Computed values

At the r2SCAN+rVV10 level, the band of the Si-O stretch of OH bonded to Si (mixed with the bend of OH bonded to Si; motion of the slab's own bonds; the lower in wavenumber of 2 such; one mode per cell) at the reacting site after the step O-H* + Hf(MeCp)2Me(OMe) → O-Hf(MeCp)2Me* + MeOH on α-cristobalite SiO2(101) with 4.9 single silanols per nm² (1.6 nm² cell) (remark: such values missed their lab check in r2SCAN+rVV10; the product may have lower forms) shows a harmonic frequency of 925 cm-1.